DFT results

BiLaTe$_3$(01$\bar{1}$8) surface (space group R3m); r2SCAN+rVV10; surface energy: 0.44 J/m2
Sc3Ni2In3 (space group P-62m), (11-21) surface, no spin; r²SCAN; surface energy: 1.24 J/m2